Computed values

1. AgSn4Se5(110) surface (space group I4/m, #87), film thickness 6.5 Å: HSE06 E_vac − E_F 4.62 eV
2. Ru2Si(100) surface (space group C2/m, #12), film thickness 19.4 Å: MGGAC E_vac − E_F 4.12 eV
3. Al8Si(101) surface (space group I4/mmm, #139), film thickness 10.8 Å: HSE12 E_vac − E_F 4.30 eV
4. MnFe3Co2 (space group Cmmm), (010) surface, 11.9 Å film: r²SCAN E_vac − E_F 4.76 eV
5. ordered HfS1.4Se0.6, As substituting for S (site 6 of 7) in a sheet, 1 out of 14: GGA-PBEsol (remark: doubtful) E_vac − E_F 5.81 eV
6. Mg3Y4Bi (space group R-3m), (10-10) surface, 7.7 Å film: GGA-PBEsol E_vac − E_F 3.27 eV
7. KZrTe2 (space group R3m), (11-20) surface, 6.1 Å film: GGA-PBEsol E_vac − E_F 3.48 eV
8. Sc3Cu(010) surface (space group Pnma, #62), film thickness 8.7 Å: HISS (remark: doubtful) E_vac − E_F 3.29 eV